Calculated properties

formula; space group; system; method; remark; result
HgSb2S2Cl2; C2/m; -; DFT-PBEsol; -; "harmonic mean of the directional hole effective masses 0.341 m0; G_H 8.36 GPa; modulus of elasticity (Hill average) 21.67 GPa; Voigt-Reuss-Hill Poisson ratio ν_VRH 0.296; longitudinal sound velocity v_l (polycrystalline) 2.355 km s⁻¹"
HfPtAl; P63/mmc; -; AM05; -; mean density of states in a window of roughly ±0.2 eV centred on E_F 0.767 states/eV per atom
MgCd2Zn3Te6; P3m1; -; HISS+SOC; -; calculated electronic band gap 1.85 eV
CsRb2Ir3S6; Cm; -; DFT-PBEsol; doubtful; harmonic mean of the directional hole effective masses 0.906 m0
BaCd2Sb2; Fmmm; -; MACE-MPA-0 (machine-learned potential); -; maximum zone-centre vibrational frequency of the computational cell 133.6 cm^-1
PdAgO2; Pmna; -; HSE12s+SOC; -; volume 13.2 Å³/atom
Rb2NaInF6; I4/m; -; BLYP+D3(BJ); doubtful; volume 16.8 Å³/atom
Sc2Mn3RuSi4; C222; -; DFT-PBEsol; doubtful: it relaxed to a cell whose proportions differ from the given one's by over 8%; volume 14.5 Å³/atom
ZnPb2Br5Cl; Cm; -; DFT-r2SCAN; -; average electron effective mass 0.55 m0
Ca5MgGe2O2; Imm2; -; DFT-r2SCAN; -; heat of formation -1.64 eV per atom
Ta4NiCo; I422; +1% uniaxial strain along [001]; DFT-PBEsol; without LO-TO splitting; top zone-centre optical mode 328 cm^-1
BaCdCO3F2; P6_3/m; on the lattice of BaZnCO3F2; DFT-r2SCAN; -; "average nearest-neighbour interatomic distance 1.804 Å; average nearest-neighbor distance at the 5-coordinate Cd site 2.251 Å"
Sr2CaZr3N6; C2/m; -; MS2; doubtful: it includes the strain energy of another functional's geometry; mixing enthalpy with respect to R-3m CaZrN2 and R-3m SrZrN2 13.68 meV atom⁻¹
CaLaAgTe3; P2_1/m; -; DFT (LDA); -; harmonic mean of the directional hole effective masses 0.309 m0
Ca2MgAl3; R-3m; -; r2SCAN+D3(BJ)-ATM; -; heat of formation -0.29 eV per atom
Rb2Na2HgAs2; R-3m; -; DFT-PBEsol; -; volume 35.0 Å³/atom
CaZn3Se3Te; R3m; -; DFT-HSE06; -; heat of formation -1.00 eV per atom
HfTi2S6; P-31m; on the lattice of HfNb2S6; HSE06+D3(BJ); -; calculated electronic band gap 0.61 eV
Ga3Al5As4P4; R3m; -; DFT-PBEsol; -; "harmonic mean of the directional hole effective masses 0.245 m0; G_H 44.29 GPa; modulus of elasticity (Hill average) 111.8 GPa; C11 146.1 GPa; C12 49.22 GPa"
NiAg7; Fm-3m; -; DFT-PBEsol; -; volume 15.9 Å³/atom
LuTeCl; P4/nmm; -; DFT-r2SCAN; -; calculated electronic band gap 1.09 eV
dititanium carbide; P-3m1; -; DFT-r2SCAN; -; volume 13.3 Å³/atom
Ba3Ti2O7; I4/mmm; -; DFT-PBEsol; doubtful: two programs disagree under PBEsol; harmonic mean of the directional hole effective masses 1.220 m0
Cu2CaGeS2Te2; Fmm2; -; DFT-PBEsol; -; volume 23.5 Å³/atom